DFT results

| formula | symmetry | case | method | mean atomic volume [A^3/atom] |
|---|---|---|---|---|
| GeSiN2O | P21, No. 4 | +3% equibiaxial strain in (100) | PBE | 13.7 |